{"compound": "bare RuAl (110) substrate", "system": "N atom (in C6H18N3Si; bonded to 2 C and Si, and to Ru of the surface) of reacted SiH(NMe2)3 (split into C6H18N3Si (on Ru) and H (on Ru)), θ = 1.00 nm⁻²", "method": "r²SCAN ΔSCF on r²SCAN+rVV10 geometries", "remark": "not checked against measurements; other products may be lower", "core-level N 1s binding-energy shift (relative to N bonded to 2 C and Si in gaseous SiH(NMe2)3, after adding the adsorbate-free surface's work function) [eV]": -0.28, "initial-state part of the N 1s shift (relative to N bonded to 2 C and Si in gaseous SiH(NMe2)3, after adding the adsorbate-free surface's work function) [eV]": 2.28, "final-state (screening) part of the N 1s shift (relative to N bonded to 2 C and Si in gaseous SiH(NMe2)3, after adding the adsorbate-free surface's work function) [eV]": -2.56}
{"compound": "the reaction (CH3)3CN* → CH3C(CH2)(CH3)N* + H* on Si-terminated tetragonal MoSi2(112) precovered with 7.3 N per nm²", "system": "1.24 nm² cell", "method": "harmonic transition-state theory on RPBE//rev-vdW-DF2", "remark": "the surface itself rearranges; the layer rearranges into a higher form than its reference, and a lower one may exist; the layer has a lower arrangement that the search missed; may include a further rebuilding of the surface; may be too fast, as any rise to the separated fragments isn't counted", "log10 of the backward rate constant in s⁻¹ (300 °C, per site at unit coverages)": -5.2}
{"compound": "the reaction HCOO* → HCO* + O* on Mo(321)", "method": "optB88-vdW//rev-vdW-DF2", "remark": "not checked against measurements", "reaction energy (each species adsorbed separately) [eV]": -1.14}
{"compound": "the gas-phase dissociation ScCl2(SMe)⁺ → ScCl(SMe) + Cl⁺", "method": "ωB97M-V//ωB97X-D3(BJ)", "remark": "not checked against measurements", "dissociation energy at 0 K [eV]": 9.31}
{"compound": "freestanding ZrO2 membrane with (111) faces and 10 cation layers, derived from the polar oIII polymorph (Pca2_1)", "system": "polar axis: c, adsorbates: none", "method": "LDA on r²SCAN+rVV10 geometries", "remark": "not checked against measurements; includes the effect of the field from its faces' net charge", "excess energy per surface area (mean of both faces, relative to the crystal) [J/m²]": 1.693, "energy relative to the bulk monoclinic (P21/c) phase [meV per cation]": 281.9}
{"compound": "zincblende GeSi", "space_group": "F-43m", "system": "germanium-site bromine (Br_Ge), modeled as ordered, charge state q = +1", "method": "HSE06 (partly with r²SCAN force constants) + T-matrix", "remark": "not checked against measurements; rough, as its electronic state depends on the k-points; the real, disordered material conducts heat much less well; rough, as an atom is too loosely held to be harmonic", "resonant phonon-scattering frequency [THz]": 1.7}
{"compound": "4H-SiC", "system": "carbon-site fluorine (F_C), polytype 4H, defect charge -1, C position with 4-fold Si coordination at 1.88-1.90 Å", "method": "r²SCAN", "remark": "such values missed their lab check; the frozen core may make Si's shifts 10 to 20% too large", "initial-state Si 2p binding-energy shift from the perfect crystal (one atom 1.6 Å from the defect's centre) [eV]": 0.37, "initial-state Si 2p binding-energy shift from the perfect crystal (one atom 2.4 Å from the defect's centre, the lower in value of 2 sorts there) [eV]": -0.26, "initial-state Si 2p binding-energy shift from the perfect crystal (one atom 2.4 Å from the defect's centre, the higher in value of 2 sorts there) [eV]": -0.17, "initial-state Si 2p binding-energy shift from the perfect crystal (one atom 2.5 Å from the defect's centre) [eV]": -1.06, "initial-state Si 2p binding-energy shift from the perfect crystal (mean over 2 atoms 3.0 Å from the defect's centre) [eV]": -0.30, "initial-state Si 2p binding-energy shift from the perfect crystal (one atom 3.3 Å from the defect's centre) [eV]": -0.17}
{"compound": "amorphous phase of In-Ga-Zn-O with 1:1:2 cation stoichiometry", "system": "O atom (bonded to 1 In and 3 Zn; 2.66 Å from the defect) at an O vacancy holding two H (charge 0; as two H on metals; the missing O was bonded to 2 In and 2 Zn; nearest metals Zn at 1.8 Å, In at 2.2 Å, In at 2.4 Å, Zn at 3.0 Å and Ga at 3.4 Å)", "method": "r²SCAN", "remark": "not checked against measurements; a learned potential made the glass; with the core hole its sign may differ", "initial-state O 1s binding-energy shift (relative to its element's mean in the defect-free film) [eV]": 0.22, "initial-state O 1s binding-energy shift (relative to the same atom without the defect) [eV]": -0.19}
{"compound": "H interstitial in a TiN(001)/amorphous HfO2/TiN(001) stack containing 5.2 additional O per nm²", "system": "within the electrode, d = 3.2 Å from interface 1, 8.6×10¹³ cm^-2", "method": "GGA-PBEsol", "remark": "one site in one model", "Bader charge of the H atom [e]": -0.34}
{"compound": "a free-standing (11-20) film of 10 cation layers cut from wurtzite (P63mc) ZnO", "system": "with 1 HF taken up on each face per 29 Å² cell", "method": "r²SCAN+rVV10", "remark": "not checked against measurements", "effective coordination number in cation layer 1 (counted from the surface, mean of both faces)": 3.4, "effective coordination number in cation layer 2 (counted from the surface, mean of both faces)": 4.0, "effective coordination number in cation layer 3 (counted from the surface, mean of both faces)": 4.0, "effective coordination number in cation layer 4 (counted from the surface, mean of both faces)": 4.0, "effective coordination number in cation layer 5 (counted from the surface, mean of both faces)": 4.0}
{"compound": "the gas-phase ion-pair formation e⁻ + MgI(NH2) → Mg(NH2)⁺ + I⁻ + e⁻", "method": "B2GP-PLYP-D3(BJ)//ωB97X-D3(BJ)", "remark": "not checked against measurements", "thermochemical threshold energy at 0 K [eV]": 7.70}
{"compound": "amorphous In-Ga-Zn oxide (In:Ga:Zn = 2:1:2)", "system": "O atom (bonded to 2 In, 1 Ga and 1 Zn; 3.00 Å from the defect) at interstitial H (charge -1; as a hydroxyl; nearest metals Ga at 2.3 Å, In at 2.4 Å, Zn at 2.7 Å, In at 2.7 Å and Zn at 2.8 Å)", "method": "r²SCAN", "remark": "not checked against measurements; a learned potential made the glass; it may ionize in a larger cell; metals trap two of the electrons, and in HSE06 such forms are almost never as stable as charge +1; without the cell's charged background, about 0.2 eV higher per unit of positive charge; with the core hole its sign may differ", "initial-state O 1s binding-energy shift (relative to its element's mean in the defect-free film) [eV]": 0.69, "initial-state O 1s binding-energy shift (relative to the same atom without the defect) [eV]": 0.10}
{"compound": "beta-Ga2O3", "space_group": "C2/m", "system": "gallium-site aluminum neighboring a native oxygen interstitial (Al_Ga–O_i), charge +1, spin 1/2, on the Ga site with 6 O at a mean 2.00 Å, about C1 symmetry, nucleus: O with 3 Ga at 1.84 to 1.94 Å, 2.61 Å from the atom with the most spin", "method": "HSE", "net p spin on the atom (in its PAW sphere) [electrons]": 0.017}
{"compound": "amorphous indium gallium oxide with an atomic In:Ga ratio of 1:2", "system": "Ga atom (bonded to 5 O; to 6 O without the defect; 2.21 Å from the defect) at an O vacancy holding two H (charge +2; as one H on metal and a hydroxyl; the missing O was bonded to 4 Ga; nearest metals Ga at 1.8 Å, Ga at 2.0 Å, Ga at 2.2 Å, Ga at 2.2 Å and Ga at 3.3 Å)", "method": "LAK on r²SCAN geometries", "remark": "such values missed their lab check; a learned potential made the glass", "quadrupole coupling C_Q of ⁷¹Ga [MHz]": 19.7}
{"compound": "short-circuited metal-insulator-metal stack (metal: Al(001), insulator: wurtzite Al0.67Sc0.33N(0001))", "system": "8 cation layers thick, ordered alloy with minority cations in zigzag chains, fcc Al strained to match the film, abrupt interfaces, single domain", "method": "r²SCAN+rVV10", "remark": "not checked against measurements; an electrode reconstructed", "out-of-plane polarization in the film's middle as a share of the bulk's [%]": 103}
{"compound": "Co(0001) (clean surface)", "system": "ordered monolayer of the thiol C12H23F3S (R-SH → RS* + ½ H2, R = 12,12,12-trifluorododecyl), 4.76 molecules/nm², 1 per cell", "method": "rev-vdW-DF2", "remark": "this kind of calculation missed its lab check; such changes were mostly too negative", "change in work function on coating [eV]": -0.25}
{"compound": "the sublimation Al2(C4H7O2)2(Et)4(s) → Al2(C4H7O2)2(Et)4(g) (C4H7O2 has SMILES CC(=O)C(C)[O-])", "system": "molecular crystal, space group P-1, 2 formula units per primitive cell, an ordered model of a disordered crystal", "method": "r²SCAN-D4//rev-vdW-DF2", "remark": "the same calculation in rev-vdW-DF2 missed its lab check on differences between like compounds", "static sublimation energy (no vibrations) [kJ/mol]": 140.1, "sublimation enthalpy at 298 K (estimated as the static energy minus 2RT) [kJ/mol]": 135.2, "D4 dispersion part of the static sublimation energy [kJ/mol]": 74.8}
{"compound": "Nd-for-Al substitution at the (112̄0) 180° domain wall of wurtzite-structure AlN", "system": "the armchair inversion boundary, charge 0, one defect per 107 Å² of wall", "method": "r²SCAN+rVV10", "remark": "not checked against measurements", "binding energy to the wall (positive if they attract) [eV]": 0.044, "size of its energy difference between the two domains [eV]": 0.000}
{"compound": "amorphous phase of In-Ga-Zn-O with 3:1:2 cation stoichiometry", "system": "Ga atom (bonded to 5 O; 2.62 Å from the defect) at interstitial H (charge -1; as a hydroxyl; nearest metals Zn at 2.5 Å, Ga at 2.6 Å, Zn at 2.6 Å, Zn at 2.6 Å and In at 2.7 Å)", "method": "HSE06 on r²SCAN geometries", "remark": "such values missed their lab check; a learned potential made the glass; it may ionize in a larger cell; metals trap two of the electrons, and in HSE06 such forms are almost never as stable as charge +1; includes a lasting rearrangement of the glass", "quadrupole coupling C_Q of ⁷¹Ga [MHz]": 11.5}
{"compound": "amorphous phase of In-Ga-Zn-O with 4:2:3 cation stoichiometry", "system": "Zn atom (neighbours O at 1.93, 1.95, 1.96 and 1.99 Å; nearest metal Zn at 2.99 Å; 4.02 Å from the defect) at interstitial H (charge 0; as H on metal; nearest metals Zn at 1.8 Å, Ga at 2.6 Å, Zn at 2.8 Å, In at 2.8 Å and In at 3.1 Å)", "method": "LAK on r²SCAN geometries", "remark": "a learned potential made the glass; the structure isn't a minimum in HSE06; this form is never the stable one in HSE06", "net s spin on the atom (in its PAW sphere) [electrons]": 0.000, "net p spin on the atom (in its PAW sphere) [electrons]": 0.003, "net d spin on the atom (in its PAW sphere) [electrons]": 0.007}
{"compound": "YMoC2", "space_group": "Pnma", "system": "r2SCAN structure, axes b < a < c", "method": "r²SCAN+SOC + Boltzmann transport with a constant mean free path", "remark": "not checked against measurements", "transverse orbital magnetoresistance Δρ/ρ (averaged over three axes, with field times mean free path at 100 T nm) [%]": 3.4, "transverse orbital magnetoresistance Δρ/ρ (averaged over three axes, with field times mean free path at 1000 T nm) [%]": 88, "longitudinal orbital magnetoresistance Δρ/ρ (averaged over three axes, with field times mean free path at 100 T nm) [%]": 0.84, "longitudinal orbital magnetoresistance Δρ/ρ (averaged over three axes, with field times mean free path at 1000 T nm) [%]": 15}
{"compound": "gas-phase dissociative ionization e⁻ + AgCl(PMe3) → AgCl + PMe3⁺ + 2 e⁻", "method": "ωB97M-V//ωB97X-D3(BJ)", "remark": "not checked against measurements", "thermochemical threshold energy at 0 K [eV]": 9.55}
{"compound": "a free-standing (010) film of 6 cation layers cut from monoclinic (P21/c) HfO2", "system": "with 2 HCl taken up on each face per 26 Å² cell", "method": "HSE06 on r²SCAN+rVV10 geometries", "remark": "not checked against measurements; sensitive to the arrangement of H; the k-mesh can miss a band edge", "ionisation energy (mean of both faces) [eV]": 8.48, "electron affinity (mean of both faces) [eV]": 3.50, "computed band gap (counting any surface states) [eV]": 4.98}
{"compound": "amorphous phase of In-Ga-Zn-O with 1:1:4 cation stoichiometry", "system": "O atom (bonded to 1 In, 1 Ga and 1 Zn; 2.82 Å from the defect) at an O vacancy holding two H (charge 0; as two H on metals; the missing O was bonded to 2 Ga and 1 Zn; nearest metals Zn at 1.9 Å, Ga at 1.9 Å, Ga at 2.1 Å, Ga at 3.0 Å and Ga at 3.1 Å)", "method": "LAK on r²SCAN geometries", "remark": "such values missed their lab check; a learned potential made the glass; includes a lasting rearrangement of the glass", "quadrupole coupling C_Q of ¹⁷O [MHz]": 5.00}
{"compound": "amorphous phase of In-Ga-Zn-O with 4:1:1 cation stoichiometry", "system": "O atom (bonded to 3 In; 2.92 Å from the defect) at interstitial H (charge -1; as H on metal; nearest metals Zn at 1.7 Å, In at 2.1 Å, Ga at 2.2 Å, In at 3.2 Å and In at 3.7 Å)", "method": "r²SCAN", "remark": "such values missed their lab check; a learned potential made the glass; usually not the lowest form at this charge; includes a lasting rearrangement of the glass", "quadrupole coupling C_Q of ¹⁷O [MHz]": 3.29, "field-gradient asymmetry η": 0.59}
{"compound": "gas-phase reaction WF6(NH3) → WF6 + NH3", "method": "a collision-limit estimate on ωB97M(2)//PBE0-D3(BJ)", "remark": "not checked against measurements", "log10 of an upper bound on the high-pressure rate constant in s⁻¹ (200 °C)": 12.2}
{"compound": "bare Si(001) slab with the (2×1) reconstruction", "system": "band of the Si-Si stretch of Si bonded to two Cl and two Si (mixed with the symmetric Si-Cl stretch of Cl bonded to Si; the higher in wavenumber of 2 such; one mode per cell) at the reacting site after the step SiCl2(g) → SiCl2* (at the two atoms of one dimer (bare Si and bare Si)), slab model with a cell area of 2.4 nm²", "method": "rev-vdW-DF2", "remark": "not checked against measurements; the product may have lower forms", "infrared intensity (per cell, field normal to the surface) [km/mol]": 61}
{"compound": "Ba-Mo co-doped m-HfO2 (P21/c), 6.25 cat% Ba and 6.25 cat% Mo", "system": "cell and ions relaxed to zero stress, single Hf28Ba2Mo2O64 SQS cell", "method": "HSE", "remark": "not checked against measurements", "shortest edge of the pseudocubic cell [Å]": 5.150, "middle edge of the pseudocubic cell [Å]": 5.196, "longest edge of the pseudocubic cell [Å]": 5.442}
{"compound": "Ge-H bond breaking on germanium with H2O as the attacking species (GeH(GeH3)2-H cluster, aq.)", "system": "adduct-free direct route in pure H₂O, 4 explicit waters in addition to the reactants", "method": "ωB97M-V/SMD//B3LYP-D4", "remark": "this method missed its lab check; ωB97M-V's barriers for Ge and SiGe are far above those from measured etch rates", "gas-phase electronic part of the Gibbs energy barrier at 25 °C [kJ/mol]": 168.9, "continuum solvation part of the Gibbs energy barrier at 25 °C [kJ/mol]": -26.7, "zero-point part of the Gibbs energy barrier at 25 °C [kJ/mol]": -6.9, "thermal enthalpy part of the Gibbs energy barrier at 25 °C [kJ/mol]": -3.5, "entropic (-TΔS) part of the Gibbs energy barrier at 25 °C [kJ/mol]": 58.1}
{"compound": "amorphous In-Ga-Zn oxide (In:Ga:Zn = 2:1:3)", "system": "O atom (bonded to 2 In, 1 Ga and 1 Zn; 3.52 Å from the defect) at interstitial H (charge +1; as a hydroxyl; nearest metals Zn at 2.5 Å, Zn at 2.5 Å, In at 2.7 Å, Zn at 2.7 Å and In at 3.0 Å)", "method": "r²SCAN", "remark": "not checked against measurements; a learned potential made the glass; without the cell's charged background, about 0.2 eV higher per unit of positive charge; with the core hole its sign may differ", "initial-state O 1s binding-energy shift (relative to its element's mean in the defect-free film) [eV]": 0.19, "initial-state O 1s binding-energy shift (relative to the same atom without the defect) [eV]": 0.04}
{"compound": "α-GeSe", "system": "germanium-site ruthenium (Ru_Ge)", "method": "r²SCAN+rVV10 with HSE06 band edges", "remark": "a further charge may be stable", "highest stable charge [e]": 0.00, "lowest stable charge [e]": -2}
{"compound": "initially clean NiSi(010) (Pnma setting, b the shortest axis) after adsorption of 3.5 Br/nm²", "system": "reaction Br(g) → Br(surface), in-plane supercell area: 1.13 nm2", "method": "RPBE//r²SCAN+rVV10", "remark": "not checked against measurements; a rebuilt layer, which a real surface needn't reach; the starting surface has a lower form", "mean reaction energy (from zero up to this coverage) [eV]": -2.64}